First-principles data

Formula & Symmetry & Case & Method & Work function [eV] \\
\hline
Ru$_2$Si$_2$Zr & - & thin film exposing the (100) face, thickness t ≈ 8 Å (ordered-cell indices), Co substitution at the outermost Ru sites & HSE06 hybrid DFT & 4.55 \\
MnPd4Cu4 & I4/mmm & (100) surface, 7.9 Å film & DFT (PBEsol) & 4.81 \\
(010) AgNiSe$_3$ surface & #12 & film thickness 17.3 Å & DFT-LDA & 5.17 \\
(10$\bar{1}$0) AgCo surface & #164 & film thickness 9.3 Å & r2SCAN meta-GGA & 4.61 \\
(100) Mo$_4$NbW$_2$ surface & #69 & film thickness 7.9 Å & HSE06 hybrid DFT & 4.06 \\
(11$\bar{2}$0) MoN$_2$Nb surface & #194 & film thickness 5.8 Å & DFT (PBEsol) & 3.83 \\
(110) Ge$_4$MoNb surface & #12 & film thickness 9.3 Å & rev-vdW-DF2 & 4.93 \\
(11$\bar{2}$0) CrMo$_2$N$_4$W surface & #187 & film thickness 4.2 Å & DFT (PBEsol) & 4.20 \\